{"compound": "methylated a-SiO2 (SiOCH model) with 2.8 Si-CH3 and 1.4 OH per nm²", "system": "reaction OH* + BuCCH → C6H9* + H2O (BuCCH = 1-hexyne), simulation cell cross-section 1.45 nm²", "method": "rev-vdW-DF2//r2SCAN+rVV10", "remark": "r2SCAN+rVV10 missed its lab check on barriers; one patch of a glass that a learned potential made; the slab may have a lower form", "activation barrier from the adsorbed state [eV]": 2.30, "apparent activation energy relative to the separated reactants [eV]": 1.57}
{"compound": "clean Si(001)-2x1", "system": "reaction Si3H8(g) → SiH(SiH3)2* + H* (dissociative adsorption) at the two atoms of one dimer (bare Si and bare Si), periodic surface cell, 2.36 nm²", "method": "r2SCAN+rVV10", "remark": "this method missed its lab check on barriers", "activation energy from the adsorbed state [eV]": 0.28, "TS energy vs. separated reactants [eV]": -0.50, "reverse reaction barrier [eV]": 2.23, "maximum uphill energy along the reaction pathway, from any state to any later one [eV]": 0.28}
{"compound": "a-SiBCN containing 8 at.% H (Si28B24N54C8H10 cell)", "system": "reaction Si-C + NH3 → Si-NH2 + H-C of one molecule with one Si-C bond, bond with min. E_TS among those tested", "method": "r2SCAN+rVV10", "remark": "barely checked against measurements; the glass is a bond-switching model; this glass's gap and easiest reactions may be those of defects; probably about 0.2 eV too low, to judge by coupled cluster on molecules; the attacked bond doesn't fully break", "activation energy relative to the molecule's lowest-energy state next to the bond [eV]": 1.42}
{"compound": "a-HfO2 slab with 6.7 surface OH per nm²", "system": "reaction O-H* + InMe3 → O-InMe2* + CH4 (InMe3 = trimethylindium), simulation cell cross-section 1.19 nm²", "method": "rev-vdW-DF2//r2SCAN+rVV10", "remark": "r2SCAN+rVV10 missed its lab check on barriers; one patch of a glass that a learned potential made", "activation barrier from the adsorbed state [eV]": 0.40, "apparent activation energy relative to the separated reactants [eV]": -0.56}
{"compound": "otherwise Cl-covered Ge(001)-2×1", "system": "reaction GeH4(g) → GeH3* + H* (dissociative adsorption) at the two atoms of one dimer (bare Ge and bare Ge), 2.56 nm² cell", "method": "HSE06-D3(BJ)//r2SCAN+rVV10 with a ωB97M-V cluster correction", "remark": "r2SCAN+rVV10 missed its lab check on barriers", "activation energy from the adsorbed state [eV]": 1.17, "TS energy vs. separated reactants [eV]": 0.51}
{"compound": "pristine W(110)", "system": "reaction C5H13O2Si* + H2O → C5H14O3Si + H* at a full inhibitor layer of trimethoxy(propyl)silane (bound by Si(nPr)(OMe)3 → SiC5H13O2* + CH2O* + ½ H2; 2.0 per nm²), simulation cell cross-section 1.48 nm²", "method": "r2SCAN+rVV10", "remark": "this method missed its lab check on layers' densities and losses; a lower path may exist; other bonds change too; the reference surface relaxed to a lower form", "activation barrier from the adsorbed state [eV]": 1.32, "apparent activation energy relative to the separated reactants [eV]": 0.91}
{"compound": "Si(110) surface with all other surface sites capped by H", "system": "reaction SiH2Cl2(g) → SiH2Cl* + Cl* (dissociative adsorption) at two bonded surface atoms (bare Ge and bare Ge), periodic surface cell, 1.25 nm²", "method": "RPBE//r2SCAN+rVV10", "remark": "r2SCAN+rVV10 missed its lab check on barriers", "activation energy from the adsorbed state [eV]": 0.54, "TS energy vs. separated reactants [eV]": 0.76, "reverse reaction barrier [eV]": 1.35, "maximum uphill energy along the reaction pathway, from any state to any later one [eV]": 0.76}
{"compound": "pristine TiN(100)", "system": "reaction Ru(PhEt)(Et-chd) → Ru(PhEt)* + Et-chd* (Ru(PhEt)(Et-chd) = (1-ethyl-1,4-cyclohexadiene)(ethylbenzene)ruthenium) at a full inhibitor layer of bis(dimethylamino)dimethylsilane (bound by SiMe2(NMe2)2 → SiC4H12N* + C2H6N*; 1.1 per nm²), simulation cell cross-section 1.78 nm²", "method": "r2SCAN+rVV10", "remark": "not checked against measurements; a spectator ligand has slipped on or left its metal; a structure isn't fully relaxed; from a constrained structure, not a true saddle; its electronic state is in doubt", "activation barrier from the adsorbed state [eV]": 2.72}
{"compound": "glassy TiO2", "system": "reaction Ti-O + HF → Ti-F + H-O of one molecule with one Ti-O bond, bond with min. E_TS among those tested", "method": "r2SCAN+rVV10", "remark": "barely checked against measurements; a learned potential made the glass; probably about 0.2 eV too low, to judge by coupled cluster on molecules; the search is unsure in glasses with a metal; the molecule may have easier ways to react; the attacked bond doesn't fully break; includes the molecule's move from another atom, where it may react more easily", "activation energy relative to the molecule's lowest-energy state next to the bond [eV]": 0.14}
{"compound": "β-Si3N4(0001) with 6.0 surface NH2 and 6.0 surface NH species per square nanometre", "system": "reaction N-H* + N-Hf(NH2)3* → (N)2Hf(NH2)2* + NH3 (condensation; following N-H* + HfCl4 → N-HfCl3* + HCl and then N-HfCl3* + NH3 → N-HfCl2(NH2)* + HCl and then N-HfCl2(NH2)* + NH3 → N-HfCl(NH2)2* + HCl and then N-HfCl(NH2)2* + NH3 → N-Hf(NH2)3* + HCl; the grafted Hf is bonded to one N and two NH2 of the surface), periodic surface cell, 1.50 nm²", "method": "HSE06-D3(BJ)//r2SCAN+rVV10", "remark": "not checked against measurements", "forward activation energy [eV]": 0.32, "barrier for the back reaction of the adsorbed products [eV]": 0.69, "overall activation energy, largest rise from any state to a later one, with desorption included [eV]": 0.35}
{"compound": "pristine Mo(110)", "system": "reaction MoCl5 → MoCl4* + Cl* at a full inhibitor layer of phenol (bound by phenol → C6H5O* + ½ H2; 2.6 per nm²), simulation cell cross-section 1.54 nm²", "method": "r2SCAN+rVV10", "remark": "not checked against measurements; the adsorbed precursor is ionized, so this holds only at about one per cell", "activation barrier from the adsorbed state [eV]": 0.49}
{"compound": "fluorinated α-Al2O3 (0001) surface with an F coverage of 15.3 nm⁻²", "system": "ligand transfer F* + SiCl4 → Cl* + SiFCl3, which hands Cl to a top Al atom (originally bonded to 3 O and 3 F; already with 1 Cl in place of as many F), 1.37 nm^2 surface supercell", "method": "ωB97M-V//r2SCAN+rVV10", "remark": "r2SCAN+rVV10 missed its lab check on barriers; a higher saddle may lie on the way; a surface atom is also pulled from its site", "activation energy from the adsorbed state [eV]": 2.83, "E_TS relative to the separated reactants [eV]": 2.47, "E_TS − E_products(ads) [eV]": 0.99, "overall energy barrier, desorption included (largest energy rise from any state to any later state) [eV]": 2.83}
{"compound": "otherwise H-passivated 4H-SiC(0001) surface with bilayer-high steps", "system": "reaction PH3(g) → PH2* + H* (dissociative adsorption; PH2 goes to the Si atom and H to the C atom) at an atom of a step's edge and a top atom bonded to it (bare C and bare Si), periodic surface cell, 2.62 nm²", "method": "r2SCAN+rVV10", "remark": "this method missed its lab check on barriers", "activation energy from the adsorbed state [eV]": 0.69, "TS energy vs. separated reactants [eV]": -0.41, "reverse reaction barrier [eV]": 2.77}
{"compound": "native oxide of tungsten, modeled as amorphous WO3 with 4.1 OH per nm²", "system": "reaction O-H* + HfCpCl3 → O-HfCl3* + CpH (HfCpCl3 = trichloro(cyclopentadienyl)hafnium), simulation cell cross-section 1.46 nm²", "method": "HSE06-D3(BJ)//r2SCAN+rVV10", "remark": "r2SCAN+rVV10 missed its lab check on barriers; one patch of a glass that a learned potential made", "activation barrier from the adsorbed state [eV]": 1.02, "apparent activation energy relative to the separated reactants [eV]": -0.31}
{"compound": "AlN(0001) with 3/4 ML NH2 and 1/4 ML NH3 on the top-layer Al atoms", "system": "reaction NH2* + BuSH → SBu* + NH3 (BuSH = butanethiol), simulation cell cross-section 1.00 nm²", "method": "rev-vdW-DF2//r2SCAN+rVV10", "remark": "r2SCAN+rVV10 missed its lab check on barriers; the polar slab has an unscreened field; the saddle may be that of another motion", "activation barrier from the adsorbed state [eV]": 1.87, "apparent activation energy relative to the separated reactants [eV]": 1.39}
{"compound": "hydroxylated wurtzite ZnO(0001) surface with a bridging OH density of 5.6 nm⁻²", "system": "reaction O-ZnEt* + OH → O-Zn(OH)* + Et (ligand's substitution by a radical; following O-H* + ZnEt2 → O-ZnEt* + C2H6; the grafted Zn is bonded to one O and one OH of the surface), periodic surface cell, 1.08 nm²", "method": "HSE06-D3(BJ)//r2SCAN+rVV10", "remark": "not checked against measurements; no saddle was found; the polar slab has an unscreened field; the surface has already gained unpaired spins", "activation energy from the adsorbed state [eV]": 0.50}